First-principles data

r²SCAN + one-dimensional multiphonon theory with HSE06 coupling predicts that Mg on Sn's site in rutile SnO2 (P42/mnm) (net spin 2 μB at charge 0 and 1 μB at charge -1) (remark: the spin is unsure; a lower electronic state was found; depends on the cell's size; such values missed their lab check badly, and real capture can be far faster) has a direct MPE hole capture cross section at 300 K (initial charge -1) of 7.4e-15 cm².

HSE06 hybrid DFT gives an extra carbon atom in an interstitial position near the SiO2/SiC(1-100) boundary (4H polytype) (1.0 Å into the amorphous SiO2 from interface 1, bonded to 1 C + 1 O at charge +2, bonded to 1 O at charge -2) (remark: one site in one model) a net spin polarization N↑ − N↓ in charge state +2 of 0.00 Bohr magnetons, a C–O bond length, the shortest bond of the C atom, in charge state +2 of 1.131 Å and an intrinsic atomic orbital charge, C atom, q = +2 of 0.55 e.

harmonic transition-state theory on rev-vdW-DF2 gives the reaction SiCl2* → SiCl* + Cl* on Si-terminated Mo3Si(110) precovered with 8.9 C per nm² (1.35 nm² cell) (remark: this method missed its lab check on clean surfaces' barriers; the saddle has no imaginary mode on a rigid slab; the surface itself rearranges; may include a further rebuilding of the surface; any barrier to entering the layer is left out) a log10 of the reactive sticking coefficient at 300 °C, neglecting site blocking by the layer of 0.0.

RPBE//rev-vdW-DF2 predicts that the reaction Rh(EtCp)(cod)* → Rh(cod)* + (EtCp)* on Rh(111) precovered with 10.2 H per nm² (1.57 nm² cell, cod: 1,5-cyclooctadiene) (remark: the path may rise further; any barrier to entering the layer is left out; only an estimate, as no saddle converged) has a transition-state energy referenced to the vapor-phase reactant of 1.19 eV.

HSE06 ΔSCF on r²SCAN geometries gives Au on the Zr site (AuZr) in m-ZrO2 (charge +1, atom: O with 3 Zr at 2.07 to 2.14 Å, 2.9 Å from the defect) (remark: such values missed their lab check) an oxygen 1s core-electron binding energy minus its value at the same site in the defect-free lattice of -0.51 eV and an O 1s XPS chemical shift vs. the mean of all oxygen sites in the defect-free crystal of -0.26 eV.

LC-ωPBE-D3(BJ)/SMD//B3LYP-D4 predicts that Si-H bond scission in Si(SiH3)2(OH)-H by OH⁻ and N(CH3)4⁺ in aqueous solution (model of silicon) (3 further explicit waters, etchant at 1 mol/L, its parts already together, associative path) (remark: this method missed its lab check; rough, as its top isn't a saddle) has a largest free energy barrier at 25 °C measured from the reactants or any preceding minimum of 61.7 kJ mol⁻¹ and a log10 of the Eyring rate constant per bond (s⁻¹) at 25 °C and 1 M preassociated etchant of 2.0.

r²SCAN on r²SCAN+rVV10 geometries predicts that a Pca2_1 ZrO2 (001) slab in vacuum (6 cation layers) (polar axis c, 1×2 cell, with 2 × (OH⁻ added on the positive face and H⁺ added on the negative face), doped with 2 Sm for Zr and 1 O vacancy per 53 Å² cell, dopants in the outermost cation layer at the polarization's positive face) (remark: the same calculation in r2SCAN+rVV10 missed its lab check; includes a lasting rearrangement of the host; the doped film is only metastable with the dopants in the middle; includes a rearrangement of a face with the dopants in the middle) has a Sm segregation energy relative to the central layer of the film, negative for favorable segregation of -0.377 eV per Sm.

RPBE gives Mn at the coincidence interface of Mo(110) with Ru(0001) (one solute atom per 1.05 nm², matched at 15:16 surface cells, rotated by 24.7°, Ru strained by 3% and 0.9%) (remark: the same calculation in r2SCAN missed its lab check; an idealized interface, with no sites tried inside the Ru) a ΔW_sep per solute atom (Rice-Wang), solute on the Ru fracture surface, negative for embrittlement of 0.12 eV.

transition-state theory on HSE06-D3(BJ)//r²SCAN+rVV10 gives the reaction O-SbBr2* + H2O → O-SbBr(OH)* + HBr (co-reactant's ligand exchange; following O-H* + SbBr3 → O-SbBr2* + HBr; the grafted Sb is bonded to one O of the surface) on α-cristobalite SiO2(101) surface with a single-silanol density of 4.9 nm⁻² (1.63 nm² cell) (remark: r2SCAN+rVV10 missed its lab check on barriers; a barrierless path may exist; a lower path may exist; the products lie above the transition state) a log10(k/s⁻¹) from the adsorbed state at 300 °C of 4.6 and a log10(k/s⁻¹) from the adsorbed state at 400 °C of 5.6.

RPBE//rev-vdW-DF2 predicts that Si3H8(ads) → SiH3SiH2SiH2(ads) + H(ads) over F-precovered (12.3 per nm²) Ru/Si-terminated RuSi(110) of the CsCl type (0.97 nm² cell) (remark: the layer has a lower arrangement that the search missed; the surface itself rearranges; counts from the reactant's rearranged layer; may include a further rebuilding of the surface; the top lies below the separated reactants or products) has a transition-state energy referenced to the vapor-phase reactant of 0.57 eV.

TASK predicts that a near-interface V_Si in the HfO2/SiO2/Si(001) gate stack (3.0 Å into the Si from interface 1, the upper (001) face of Si against SiO2) (remark: one site in one model; shallow levels aren't counted; a nearby site is lower; a lower state of another sort isn't counted) has a stable defect charge at E_F − E_V = 0, with E_V that of Si of 0.00 e and a stable charge state at the Si CBM of -2 e.

ωB97M-V/SMD//B3LYP-D4 gives the aqueous cleavage of the Si-O bond of Si(OSiH3)2(OH)-OH (a cluster model of SiO2) by F⁻ with NH4⁺ (3 further explicit waters, etchant at 1 mol/L, its parts already together, an alternative to the lowest path found, associative path) (remark: this method missed its lab check) a largest free energy barrier at 25 °C measured from the reactants or any preceding minimum of 63.4 kJ mol⁻¹.

transition-state theory on ωB97M-V//r²SCAN+rVV10 gives the reaction Al(CH3)3(g) + H* → Al(CH3)2* + CH4(g) (exchange with a surface group; the molecule's C atom bonds to the surface group's H atom, and the rest of the molecule stays on the surface) at a surface N atom on H/InN(000-1) (H on three top atoms in four, 1.30 nm² cell) (remark: not checked against measurements) a log₁₀ of the rate of crossing the barrier from the gas, per free site, in s⁻¹, at p = 1 Torr and T = 700 °C of 3.8, a log10(k/s⁻¹) from the adsorbed state at 400 °C of 1.3, a log10(k/s⁻¹) from the adsorbed state at 550 °C of 3.6 and a log10(k/s⁻¹) from the adsorbed state at 700 °C of 5.2.

DFT (PBEsol) gives a lone Pb adatom on otherwise adsorbate-free α-Al2O3(0001) (remark: the same calculation in r2SCAN+rVV10 missed its lab check on barriers) a lowest-barrier direction's hop activation energy of 0.283 eV.

RPBE on r²SCAN+rVV10 geometries predicts that a shorted capacitor of polar (Pca21) ZrO2 (001) between CoAl(110) electrodes (8 cation planes thick, CsCl-type CoAl strained to fit the film, abrupt single-domain model, polarization counted from cubic fluorite) (remark: the same calculation in HSE06 missed its lab check; the electrode is strained by up to 6.5%; sensitive to spin) has an E_C − E_F at the interface that the polarisation points away from of 0.96 eV, a Schottky barrier for electrons Φ_Bn (P toward the contact) of 2.02 eV and a p-type Schottky barrier with polarisation pointing towards the interface of 1.93 eV.

r2SCAN meta-GGA predicts that vacancy-assisted Na migration in Ta2N (P-31m) (on Ta's site, paired with a vacancy of Ta) has a net atomic charge of Na from Bader analysis, lowest-energy state of 0.78 e, a Na magnetic moment in the lowest-energy configuration of 0 Bohr magnetons, a defect relaxation volume in the ground state of -3.2 Å³ and a nearest sodium-nitrogen separation in the lowest-energy state of 2.22 Å.